When a hexagonal wurtzite ZnO(0001) slab between the Ta-terminated (111) surfaces of two TaC electrodes shorted together (8 cation layers thick, rock-salt TaC strained to match the film, single domain) is calculated with LDA on r²SCAN+rVV10 geometries (remark: not checked against measurements; an interface reacted; sensitive to the k-mesh; carriers spilled into the film in r2SCAN+rVV10, so barriers and fields reflect a pinned band edge, not the interface), the E_⊥ in the film (normal to the film plane, negative if opposing P) is 4.2 MV/cm.
When a ferroelectric o-phase (Pca21) Hf₀.₅Zr₀.₅O₂ (001) layer between two grounded Ti-terminated TiN (111) contacts (8 cation planes thick, ordered alloy, rock-salt TiN strained to fit the film, abrupt single-domain model, polarization counted from cubic fluorite, with 1 O added for each outermost cation at its top interface, polarized away from the top interface) is calculated with LDA on r²SCAN+rVV10 geometries (remark: not checked against measurements; the film became distorted at an interface), the E_⊥ in the film (normal to the film plane, negative if opposing P) is -6.0 MV/cm.